Calculated properties

At the SOGGA level, a (10-10)-oriented film of As1 Pd1 Rh1 (thickness t ≈ 11 Å (ordered-cell indices)) shows an average DOS within approximately ±0.2 eV of the Fermi level of 0.409 states/eV per atom.

According to r²SCAN, I incorporated on the Te sublattice in K1 Te2 Tl1 (I4/mcm) (1 out of 16) has a cell parameter a of 8.728 angstrom, a c-axis lattice parameter of 7.521 angstrom, an average nearest-neighbor distance at the 2-coordinate dopant site of 3.233 angstrom and a volume change per atom of 0.007 %.

According to r²SCAN, a neutral S monovacancy in Ge2 S1 Sn1 Te2 (P3m1) (periodic cell with 24 atoms) has a total spin moment per cell of 0.003 μB and a largest on-site spin moment of 0.000 μB.

At the GGA-PBEsol level, As3 Cr1 Mo1 P1 (Cm) shows an E_f of -0.3 eV per atom.

At the HSE level, the (11-20) facet of As1 Ga4 N1 P2 (P3m1) (5.6 Å thick film) (remark: doubtful: it includes the strain energy of another functional's geometry) shows a specific surface energy of 0.5 J/m^2.

At the r²SCAN level, a neutral O monovacancy (5-fold site) in Bi1 La1 O6 Ru2 (R3) (periodic cell with 30 atoms) shows an average outward relaxation of the first-neighbor shell around the defect of -0.103 angstrom and a largest displacement magnitude among host-lattice atoms of 0.720 angstrom.

At the r²SCAN level, As incorporated on the S sublattice in Hg1 S4 Zn3 (P-43m) (1 out of 16) shows a cell parameter a of 5.535 angstrom, an average nearest-neighbor distance at the 4-coordinate dopant site of 2.423 angstrom and a volume change per atom of 0.786 %.

According to LDA, O substituting for Cl (6-fold site) in Tl5Cl3Br2 (C2/m) (16.7% O) has a total spin moment per cell of 0.989 μB and a largest on-site spin moment of 0.313 μB.